Simulation summary

1. ordered Ga0.5Al0.5N (space group No. 160), -1% uniaxial strain along [11-20]: PET-OMat-S (machine-learned potential) atomic volume 11.1 Å³/atom
2. Tl2HgClF (space group No. 119): DFT-r2SCAN (remark: doubtful: the cell and its end members may not have kept one structure) mixing enthalpy with respect to I4/mmm HgTl2F2 and I4/mmm HgTl2Cl2 99.62 meV/atom
3. MgAg2GeTe4 (space group No. 82): DFT-PBEsol ΔEf -0.21 eV per atom
4. CdK2SiS3Te (space group No. 8), on the lattice of Ag2CdSiS3Te: DFT-HSE06 mean distance to the closest neighbouring atom 2.349 Å, ⟨dNN⟩ (K site, 4-fold coordination) 2.875 Å
5. Zn2AuNiSr (space group No. 63): AM05 atomic volume 19.0 Å³/atom
6. stannite Cu2HgGeTe4 (space group I-42m): DFT (LDA) lowest zone-centre optic mode frequency (negative when imaginary) 38.58 cm^-1
7. Zn2BeSe3 (space group No. 156): PET-OMat-S (machine-learned potential) ΔEf -0.70 eV per atom
8. MgAl2Te4 (space group I-4): DFT (LDA) directional harmonic mean hole mass ⟨1/mh*⟩⁻¹ 0.369 m_e
9. Zr8LiPdAg2 (space group I4/mmm), +1.5% shear strain between [100] and [001]: DFT-PBEsol (remark: without LO-TO splitting) highest-frequency Γ mode without LO–TO splitting 413 cm^-1
10. PtSn2Zr2S10 (space group No. 164), at 1 GPa: HSE06+D3(BJ) computed band gap 0.93 eV
11. ordered Ga0.75Al0.25P0.5Sb0.5 (space group No. 156), +1% uniaxial strain along [11-20]: DFT-PBEsol atomic volume 24.4 Å³/atom
12. Ca2CN2Cl2 (space group No. 12): GLLB-SC (remark: doubtful) electron effective mass m* 1.44 m_e
13. YMgNO (space group No. 123): DFT-PBEsol C33 353.4 GPa, C44 119.5 GPa, Poisson's ratio from the Hill-averaged bulk and shear moduli 0.206, polycrystalline longitudinal elastic wave velocity vl 8.086 km/s, polycrystalline shear wave velocity 4.921 km/s, Debye temperature derived from elastic moduli 696.8 K
14. Au2Zn (space group I4/mmm): DFT-PBEsol (remark: without LO-TO splitting) highest-frequency Γ mode without LO–TO splitting 178 cm^-1
15. ordered LiAlSe0.5Te1.5 (space group No. 156), on the lattice of In2Al2SeTe3: rVV10 (remark: without LO-TO splitting) highest-frequency Γ mode without LO–TO splitting 344 cm^-1
16. Ga2FeSi (space group No. 194), -2.4% biaxial strain in the (0001) plane: HISS (remark: without LO-TO splitting) highest-frequency Γ mode without LO–TO splitting 450 cm^-1
17. ZnRuHf2 (space group No. 123): AM05 mean density of states in a window of roughly ±0.2 eV centred on EF 0.385 states/eV per atom, average Fermi velocity 3.575 10⁵ m/s
18. Al2Ni4ZrY (space group No. 187): DFT-PBEsol lowest zone-centre optic mode frequency (negative when imaginary) 108.4 cm^-1, basal-plane resistivity due to electron-phonon scattering at 300 K 19.09 micro-ohm cm, e-ph resistivity at 300 K (I ∥ c) 41.93 micro-ohm cm, λ 0.336, average distance an electron travels between collisions at 300 K 5.197 nm
19. ordered Ge0.2Si0.8C (space group No. 8): DFT (LDA) (remark: doubtful: it includes the strain energy of another functional's geometry) ΔEf 0.63 eV per atom
20. Ti2PdAu (space group Fm-3m): HSE12s atomic volume 16.4 Å³/atom
21. CNH6F (space group R3m): DD-r2SCANH computed band gap 11.31 eV
22. B4 magnesia: DFT-r2SCAN theoretical density 2.840 g/cm3, mean distance to the closest neighbouring atom 1.971 Å, a 3.289 Å, c lattice constant 5.032 Å, ⟨dNN⟩ (Mg site, 4-fold coordination) 1.975 Å; vs measured: MgO (periclase, Fm-3m): density 3.6 g/cm³ (specific gravity)
23. CaCsSbCl6 (space group No. 149): DFT-r2SCAN ΔEf -1.89 eV per atom
24. Li2CsP (space group No. 166): LMBJ electron effective mass m* 0.38 m_e
25. CuTe2S (space group No. 8), on the lattice of AgTe2S: DFT-PBEsol mean density of states in a window of roughly ±0.2 eV centred on EF 0.387 states/eV per atom, average Fermi velocity 4.717 10⁵ m/s, Drude plasma energy ħω_p averaged over directions 3.294 eV, direction-averaged ρλ 24.98 10⁻¹⁶ Ω m²
26. CuRuLaCa (space group No. 38): DFT-r2SCAN atomic volume 23.3 Å³/atom
27. InTlNa2I4 (space group No. 10): MACE-MPA-0 (machine-learned potential) ΔEf -1.04 eV per atom
28. BaSrNBr (space group R3m): DFT-PBEsol lowest zone-centre optic mode frequency (negative when imaginary) 77.06 cm^-1, average electronic part of the relative permittivity 5.589, mean κ_lat (T = 300 K) 2.591 W m⁻¹ K⁻¹, κL perpendicular to c at 300 K 2.918 W m⁻¹ K⁻¹, lattice thermal conductivity in the c direction at 300 K 1.935 W m⁻¹ K⁻¹, lattice thermal conductivity (κxx + κyy + κzz)/3 at 300 K with one isotope per element 2.606 W m⁻¹ K⁻¹
29. nickel monoboride (space group No. 62): DFT-PBEsol λ 0.300, average distance an electron travels between collisions at 300 K 7.251 nm
30. W5Al2 (space group No. 166): PET-OMAD-S (machine-learned potential) Voigt–Reuss–Hill shear modulus 66.35 GPa, polycrystalline Young's modulus (Hill) 181.2 GPa, C11 371.8 GPa, C12 186.2 GPa, C13 118.4 GPa, C33 431.5 GPa
31. Sc2Mn2RuSn (space group C2/m): DFT-HSE06 computed band gap 0.00 eV
32. Y2MgTe4 (space group No. 166): BEEF-vdW ΔEf -1.20 eV per atom